Calculated properties

an O dangling bond (backed by two Hf) near the interface of amorphous HfO2 on monolayer WSe2, 1.2 Å into the amorphous HfO2 from interface 2, total charge 0, reaction: O-H + H′2 → O-H′ + HH′ by r2SCAN+rVV10 (remark: one path at one site in one model; an end point may not be fully relaxed; more than one step, with one saddle converged; not checked against measurements) -> energy of the transition state relative to the neutral passivated site alone and H2 in the gas 1.24 eV